We ran RPBE//rev-vdW-DF2 on the reaction Rh(C2H4)2(acac)* → Rh(C2H4)(acac)* + C2H4* on Rh(211) precovered with 7.9 NH per nm² (1.78 nm² cell, acac: acetylacetonate) (remark: a lower path, on which other bonds change too, may exist) and found that its ETS relative to the gas-phase reactant is 2.24 eV.
When the decomposition of surface-bound IrCl(CO)3 to surface-bound Ir(CO)3 and Cl on Si-terminated IrSi(011) (b < a < c) bearing an Ir precoverage of 19.1 per nm² (A = 1.57 nm²) is calculated with r²SCAN+rVV10//rev-vdW-DF2 (remark: the same calculation in rev-vdW-DF2 missed its lab check on clean surfaces' barriers; the top lies below the separated reactants or products), the ETS relative to the gas-phase reactant is -3.91 eV.
We ran rev-vdW-DF2 on the cleavage of AlI3* into AlI2* and I* on the (110) face of Al/Ni-terminated NiAl predosed with 2.4 acac per square nanometre (1.64 nm² cell, acac: acetylacetonate) (remark: this method missed its lab check on clean surfaces' barriers; the saddle has no imaginary mode on a rigid slab; DFT didn't follow the whole path) and found that its ETS relative to the gas-phase reactant is -1.52 eV.
We ran RPBE//rev-vdW-DF2 on SiH2I2* → SiHI2* + H* over Ni-terminated δ-phase Ni2Si(100) (setting b < a < c) carrying 22.9 Ni atoms nm⁻² (A = 1.05 nm²) (remark: the saddle is mainly another motion than the bond's breaking; further bonds break past the saddle) and found that its ETS relative to the gas-phase reactant is -0.16 eV.
When the decomposition of SiH2I2* into SiH2I* and I* over Si-terminated C54 TiSi2(111) with N(CH3)2 preadsorbed at 3.7 × 10¹⁴ cm⁻² (A = 1.36 nm²) is calculated with optB88-vdW//rev-vdW-DF2 (remark: the same calculation in rev-vdW-DF2 missed its lab check on clean surfaces' barriers; the layer rearranges into a higher form than its reference, and a lower one may exist; any barrier to entering the layer is left out), the ETS relative to the gas-phase reactant is 0.07 eV.
We ran rev-vdW-DF2 on the formation of Ir(CH2CHCH2)(CO)2* and CO* from Ir(CH2CHCH2)(CO)3* on iridium (211) precovered with NH at an areal density of 7.7 × 10¹⁴ cm⁻² (A = 1.82 nm²) (remark: this method missed its lab check on clean surfaces' barriers) and found that its ETS relative to the gas-phase reactant is -3.07 eV.
We ran r²SCAN+rVV10//rev-vdW-DF2 on the reaction Ru(tmm)(CO)3* → Ru(tmm)(CO)2* + CO* on Ru(10-15) precovered with 2.4 tmm per nm² (1.69 nm² cell, tmm: trimethylenemethane) (remark: the same calculation in rev-vdW-DF2 missed its lab check on clean surfaces' barriers) and found that its ETS relative to the gas-phase reactant is -3.88 eV.
When the reaction Al(CH3)2Cl* → Al(CH3)Cl* + CH3* on Al-terminated Al3Ta(110) precovered with 8.6 CH3O per nm² (1.4 nm² cell) is calculated with RPBE//rev-vdW-DF2 (remark: the layer has a lower arrangement that the search missed; the surface itself rearranges; the layer rearranges into a higher form than its reference, and a lower one may exist), the ETS relative to the gas-phase reactant is 2.73 eV.
When the reaction SiH3CH3* → SiH2CH3* + H* on Si-terminated TaSi2(10-12) precovered with 7.9 CH3 per nm² (1.53 nm² cell) is calculated with RPBE//rev-vdW-DF2 (remark: the layer has a lower arrangement that the search missed; the surface itself rearranges; counts from the reactant's rearranged layer; the top may be too high, as its layer is in a higher form than the reactant's; only an estimate, as no saddle converged), the ETS relative to the gas-phase reactant is 1.12 eV and the coverage-induced shift of the transition-state energy from its clean-surface value, both relative to the gas phase is 1.11 eV.
We ran RPBE//rev-vdW-DF2 on the reaction Cu(P(CH3)3)(acac)* → Cu(CH3C(O)CHC(CH2)O)(P(CH3)3)* + H* on Cu(111) (acac: acetylacetonate) and found that its ETS relative to the gas-phase reactant is 1.65 eV.
We ran RPBE//rev-vdW-DF2 on the fragmentation of surface-bound SiCl3OH into SiCl3 and OH adsorbates on Si-terminated Mo3Si(110) after preadsorption of 11.8 × 10¹⁴ O atoms/cm² (A = 1.35 nm²) (remark: the layer has a lower arrangement that the search missed; the surface itself rearranges; only an estimate, as no saddle converged) and found that its ETS relative to the gas-phase reactant is 2.42 eV and its coverage-induced shift of the transition-state energy from its clean-surface value, both relative to the gas phase is 1.56 eV.
When the reaction MoO2(acac)2* → MoO2(acac)* + acac* on Mo(110) precovered with 9.1 CO per nm² (1.75 nm² cell, acac: acetylacetonate) is calculated with RPBE//rev-vdW-DF2 (remark: DFT didn't follow the whole path), the ETS relative to the gas-phase reactant is 2.11 eV and the coverage-induced shift of the transition-state energy from its clean-surface value, both relative to the gas phase is 4.63 eV.
We ran rev-vdW-DF2 on the reaction AlH(CH3)2* → AlH(CH3)* + CH3* on Al-terminated RuAl(100) precovered with 2.5 (EtCp) per nm² (A = 1.61 nm²) (remark: this method missed its lab check on clean surfaces' barriers; the barrier may be too high, as the path starts above the reactants' lowest state; the layer rearranges into a higher form than its reference, and a lower one may exist; the search may have missed a lower arrangement of the layer; the barrier may be too low, as DFT didn't follow the whole path) and found that its ETS relative to the gas-phase reactant is 0.35 eV.
When the reaction SiCl4* → SiCl3* + Cl* on Co/Si-terminated CoSi(100) precovered with 1.3 iPr-amd per nm² (1.56 nm² cell, iPr-amd: N,N'-diisopropylacetamidinate) is calculated with r²SCAN+rVV10//rev-vdW-DF2 (remark: the same calculation in rev-vdW-DF2 missed its lab check on clean surfaces' barriers; any barrier to entering the layer is left out; DFT didn't follow the whole path; the slab's lower magnetic state isn't used), the ETS relative to the gas-phase reactant is -0.03 eV.
When the formation of SiCl3* and H* from SiHCl3* on the Ni/Si-terminated NiSi(111) slab with CH2CHCH2 preadsorbed at a surface density of 1.7 nm⁻² (A = 1.16 nm²) is calculated with RPBE//rev-vdW-DF2 (remark: any barrier to entering the layer is left out), the ETS relative to the gas-phase reactant is 0.70 eV.
When SiH3Cl* dissociation into SiH2Cl* and H* on Si-terminated CoSi2(111) with 9.9 preadsorbed Cl atoms per nm² (A = 1.12 nm²) is calculated with r²SCAN+rVV10//rev-vdW-DF2 (remark: the same calculation in rev-vdW-DF2 missed its lab check on clean surfaces' barriers; the layer has a lower arrangement that the search missed; the surface itself rearranges; the layer rearranges into a higher form than its reference, and a lower one may exist; may include a further rebuilding of the surface; DFT didn't follow the whole path), the ETS relative to the gas-phase reactant is 1.79 eV.
We ran RPBE//rev-vdW-DF2 on the reaction TiCl4* → TiCl3* + Cl* on Al-terminated γ-TiAl(110) precovered with 6.6 C2H5 per nm² (A = 1.37 nm²) (remark: the saddle has no imaginary mode on a rigid slab; the surface itself rearranges; the layer rearranges into a higher form than its reference, and a lower one may exist; may include a further rebuilding of the surface) and found that its ETS relative to the gas-phase reactant is 2.64 eV.
When the reaction AlH(CH3)2* → AlH(CH3)* + CH3* on Al/Rh-terminated RhAl(110) precovered with 11.9 F per nm² (1.01 nm² cell) is calculated with r²SCAN+rVV10//rev-vdW-DF2 (remark: the same calculation in rev-vdW-DF2 missed its lab check on clean surfaces' barriers; the layer has a lower arrangement that the search missed; the surface itself rearranges; may include a further rebuilding of the surface), the ETS relative to the gas-phase reactant is -3.37 eV.
We ran RPBE//rev-vdW-DF2 on the reaction Mo((CH3)3CN)2(N(CH3)2)2* → Mo(CH3C(CH2)(CH3)N)((CH3)3CN)(N(CH3)2)2* + H* on Si-terminated tetragonal MoSi2(112) precovered with 3.6 I per nm² (A = 1.65 nm²) (remark: the barrier may be too high, as the path starts above the reactants' lowest state; any barrier to entering the layer is left out) and found that its ETS relative to the gas-phase reactant is 3.98 eV.
When the reaction Pt(CH2CHCH2)2* → Pt(CH2CHCH2)* + CH2CHCH2* on Si-terminated PtSi(011) (axes b < a < c) precovered with 15.8 Si per nm² (A = 1.58 nm²) is calculated with optB88-vdW//rev-vdW-DF2 (remark: the same calculation in rev-vdW-DF2 missed its lab check on clean surfaces' barriers; the barrier may be far too high, as the path may not begin at the reactant's lowest pose; the surface itself rearranges; the search may have missed a lower arrangement of the layer), the ETS relative to the gas-phase reactant is -2.46 eV.
When the reaction AlH3(N(CH3)3)* → AlH2(N(CH3)3)* + H* on Al/Ir-terminated IrAl(110) precovered with 2.9 PF3 per nm² (A = 1.02 nm²) is calculated with RPBE//rev-vdW-DF2, the ETS relative to the gas-phase reactant is -1.73 eV and the coverage-induced shift of the transition-state energy from its clean-surface value, both relative to the gas phase is 0.87 eV.
When the reaction SiH2Cl2* → SiH2Cl* + Cl* on Si-terminated MnP-type RhSi(011) (axes b < a < c) precovered with 10.1 F per nm² (1.58 nm² cell) is calculated with optB88-vdW//rev-vdW-DF2 (remark: the same calculation in rev-vdW-DF2 missed its lab check on clean surfaces' barriers; the layer has a lower arrangement that the search missed; the surface itself rearranges; counts from the reactant's rearranged layer; the top may be too high, as its layer is in a higher form than the reactant's; may include a further rebuilding of the surface; any barrier to entering the layer is left out; only an estimate, as no saddle converged), the ETS relative to the gas-phase reactant is 0.13 eV.
When the reaction SiH3N(C(CH3)(NCH(CH3)2))(CH(CH3)2)* → SiH2N(C(CH3)(NCH(CH3)2))(CH(CH3)2)* + H* on Co(0001) is calculated with optB88-vdW//rev-vdW-DF2 (remark: the same calculation in rev-vdW-DF2 missed its lab check; the path may rise further; it probably has a faster way to split; only an estimate, as no saddle converged; further bonds break past the saddle), the ETS relative to the gas-phase reactant is -0.58 eV.
When the reaction Al(C2H5)2(Cp)* → Al(C2H5)2* + (Cp)* on Al-terminated Ni2Al3(10-11) is calculated with r²SCAN+rVV10//rev-vdW-DF2 (remark: the same calculation in rev-vdW-DF2 missed its lab check; the barrier may be too low, as DFT didn't follow the whole path), the ETS relative to the gas-phase reactant is -1.99 eV.